Computed values

Task: estimate the GFN1-xTB (tight binding) result for B2NP (R3m, no. 160) (-1.6% biaxial strain in the (0001) plane).
Answer: total energy per atom referenced to zero strain 7.071 meV atom⁻¹ and direction-averaged in-plane stress σip (positive for tension) -8.186 GPa

Q: What does PBE+D3(BJ) give for InGa7Se8 (P3m1, no. 156) (-1.5% biaxial strain in the (0001) plane)?
A: The total energy per atom referenced to zero strain is 3.855 meV atom⁻¹ and the direction-averaged in-plane stress σip (positive for tension) is -1.664 GPa.

Task: estimate the PET-OMat-S (machine-learned potential) result for TiNbAl6 (Cmmm, no. 65) (-1% uniaxial strain along [100]).
Answer: total energy per atom referenced to zero strain 1.266 meV atom⁻¹ and uniaxial stress (tension positive) -2.592 GPa

Task: estimate the PET-OMat-S (machine-learned potential) result for zinc-blende ZnS (F-43m) (+3% biaxial strain in the (001) plane).
Answer: total energy per atom referenced to zero strain 9.698 meV atom⁻¹ and direction-averaged in-plane stress σip (positive for tension) 2.474 GPa

Q: What does MACE-MPA-0 (machine-learned potential) give for Re2FeCu (Pmm2, no. 25) (-3.6% uniaxial strain along [001])?
A: The total energy per atom referenced to zero strain is 12.36 meV atom⁻¹ and the uniaxial stress (tension positive) is -7.928 GPa.

Q: What does rev-vdW-DF2 give for PbO (Pmn21, no. 31) (-1.6% biaxial strain in the (010) plane)?
A: The total energy per atom referenced to zero strain is 2.741 meV atom⁻¹ and the direction-averaged in-plane stress σip (positive for tension) is -1.379 GPa.

Task: estimate the EAM (force field) result for WMo2Al (Ama2) (+2.4% uniaxial strain along [001], other dimensions held).
Answer: total energy per atom referenced to zero strain 11.40 meV atom⁻¹ and uniaxial stress (tension positive) 9.142 GPa

Task: estimate the GGA-PBEsol result for CuIn3As2Se2 (P-4m2, no. 115) (+3% uniaxial strain along [110]).
Answer: total energy per atom referenced to zero strain 2.852 meV atom⁻¹